We ran DFT-r2SCAN on a (10-10) thin film of AuS (thickness ≈ 10 Å, Te substituted for the outermost S) and found that its DOS near E_F (about ±0.2 eV) is 0.846 states/eV per atom.
We ran DFT (LDA) on the (11-20) surface of Ag2In (space group R3m) (7.6 Å film) and found that its surface energy σ is 0.81 J/m^2.
We ran revPBE+D3 on monoclinic Al4AsPSb2 (space group Cm) and found that its cell volume per atom is 25.5 A^3/atom.
We ran HSE06@PBE on the (010) surface of Mg3Se2S (space group Cmc21) (7.2 Å film) and found that its calculated direct band gap is 3.844 eV.
When gamma-Si3N4 is calculated with DFT-PBE, the cell parameter a is 7.790 Å, the density is 3.942 g/cm3, the average nearest-neighbor distance is 1.817 Å and the average bond length from Si to its 4 closest atoms is 1.857 Å. In the lab, it shows a = 7.8 Å (γ, powder, X-ray diffraction) and a density of 3.93 g/cm³ (cubic spinel, approximate, high-pressure phase metastable at ambient pressure).
When Si_{Ni}^0 in rhombohedral CoNiSi4 (space group R-3m) (relative to the pure elements, supercell of 24 atoms) is calculated with WC (remark: doubtful: it includes the strain energy of another functional's geometry), the ΔE_f is 3.17 eV.
We ran DFT-PBEsol on the (110) surface of Sc2CN (space group P4/mmm) (11.5 Å film) and found that its electron work function is 4.21 eV.
We ran DFT-HSE06 on a (001)-oriented baddeleyite-type HfO2 surface (5.2 Å slab) and found that its conduction band minimum below the vacuum level is 2.31 eV. When HfO2 (phase not stated) is measured, the electron affinity is 2.5 eV.
We ran DFT-PBE on a (110)-oriented zinc-blende CdSe surface (8.8 Å slab) and found that its calculated direct band gap is 1.326 eV. When bulk CdSe (zincblende, F-43m) is measured, the band gap is 1.7 eV (300 K).
When a (11-20)-oriented trigonal Zn3S2Se surface (space group P3m1) (5.8 Å slab) is calculated with DFT-PBEsol, the surface energy σ is 0.51 J/m^2.
When a (10-10)-oriented B4 MgSe surface (11.0 Å slab) is calculated with DFT (LDA), the IP is 6.47 eV.
When a 2D sheet of trigonal Pt2Se3Te (space group P3m1) (3-layer stack) is calculated with PBE+D3(BJ), the cleaving energy is 0.81 J/m^2.
We ran DFT-PBEsol on the (010) surface of GaAlB2N4 (space group Cm) (4.2 Å film) and found that its surface energy σ is 1.61 J/m^2.
We ran DFT (LDA) on Sb_{P}^0 in monoclinic AlInGaPSb2 (space group P21) (relative to the pure elements, supercell of 24 atoms) (remark: doubtful: it includes the strain energy of another functional's geometry) and found that its ΔE_f is 0.30 eV.
We ran GFN1-xTB (tight binding) on tetragonal Sn2SiGe (space group P-4m2) and found that its cell volume per atom is 27.9 A^3/atom.
We ran PBE+D3(BJ) on a neutral Se vacancy (site 7 of 7) in W3MoSSe7 (space group P3m1) (36-atom cell) and found that its mean outward relaxation of the nearest neighbours around the defect is -0.077 Å and its displacement d_max of the most displaced host atom is 0.087 Å.
We ran DFT-PBE on C_{N}^0 (site 1 of 2) in trigonal Ta6CN2 (space group P312) (relative to the pure elements, supercell of 27 atoms) (remark: doubtful: it includes the strain energy of another functional's geometry) and found that its ΔE_f is 1.06 eV.
When a (11-20)-oriented rhombohedral ScInN2 surface (space group R-3m) (8.2 Å slab) is calculated with PET-MAD-S 1.6 (machine-learned potential), the surface energy σ is 2.40 J/m^2.
We ran r²SCAN+rVV10 on orthorhombic Hf3Ni2Si3 (space group Cmcm) and found that its DOS near E_F (about ±0.4 eV) is 0.442 states/eV per atom.
We ran rVV10 on Vac_{N}^0 (site 6 of 6) in monoclinic AlB5N6 (space group Cm) (simulation box of 36 atoms) and found that its mean outward relaxation of the nearest neighbours around the defect is 0.010 Å and its displacement d_max of the most displaced host atom is 0.362 Å.
We ran DFT-PBEsol on a neutral H vacancy (12-fold site) in La2H5 (space group I41/amd) (28-atom cell) (remark: doubtful: the average over energy may be far from the value at the Fermi level itself, and can even change the other way) and found that its DOS near E_F (about ±0.4 eV) is 0.197 states/eV per atom.
We ran DFT-PBE on a (010)-oriented monoclinic Ba2BiTaO6 surface (6.1 Å slab) and found that its IP is 5.20 eV.
We ran SevenNet-0 (machine-learned potential) on tetragonal Ba4Hf2Zr2S11O (space group I4/mmm) and found that its θ_D^el is 290.0 K.
We ran DFT-PBEsol on PbGeCSi (space group P3m1) and found that its DOS near E_F (about ±0.2 eV) is 0.133 states/eV per atom.